r²SCAN run on BiIr4As3 (#44) finished: shear modulus = 42 GPa, Young's modulus = 117 GPa
r²SCAN+U+rVV10 run on Co2TiCl7 (P2/c) finished: theoretical least direct gap = 1.64 eV
PBE run on Ca2CrSnO6 (P21/c) finished: density = 4.89 g/cm³, energy above competing phases = 67 meV/atom, cohesive energy = 5.25 eV/atom, states at Fermi level = 0.45 per eV per atom
PBE run on lanthanum titanium trioxide (LaTiO3) (#167) finished: density = 6.27 g/cm³, energy above competing phases = 31 meV/atom, cohesive energy = 6.97 eV/atom, states at Fermi level = 0.48 per eV per atom
r²SCAN+U run on iron oxyfluoride (FeOF) (#157) finished: formation energy = -2.07 eV/atom
r²SCAN run on NdNa3O3 (#74) finished: density = 3.92 g/cm³
r²SCAN run on Ag2PtGd6 (#189) finished: largest atomic moment = 7.57 μB, magnetisation = 2.32 T, size of the spin polarisation at Fermi level = 60 %, lead of parallel spins over the best other order = 53 meV per magnetic atom
r²SCAN run on ordered Cs0.5Rb0.5TaO3 (#12) finished: shear modulus = 27 GPa, Young's modulus = 71 GPa
PBE run on Pt8Gd (#166) finished: net magnetic moment = 0.77 μB/atom
r²SCAN+U run on CrRbF4 (#123) finished: largest atomic moment = 2.37 μB, magnetisation = 0.00 T, lead of parallel spins over the best other order = -34 meV per magnetic atom
PBE run on SnAg4Mg3 (#229) finished: bulk modulus = 63 GPa
the learned potential PET-OMATPES, at its own relaxed structure and not DFT's run on Eu3B2O6 (#155) finished: volume, as a learned potential alone relaxes it = 17.87 Å³ per atom, formation energy, as a learned potential alone relaxes it = -2.764 eV per atom, energy above rivals, as a learned potential alone relaxes it = 287 meV per atom
r²SCAN run on EuO(OH) (P21/m) finished: largest atomic moment = 5.96 μB, magnetisation = 1.48 T, lead of parallel spins over the best other order = 0.0 meV per magnetic atom
HSE06 run on GaTl2KF6 (#225) finished: theoretical least direct gap = 5.93 eV, density = 5.96 g/cm³, energy above competing phases = 1 meV/atom
PBE run on Ta5Ge2C3 (#166) finished: net magnetic moment = 0.00 μB/atom
r²SCAN+rVV10 run on Ni3MnKAs3 (#63) finished: net magnetic moment = 0.00 μB/atom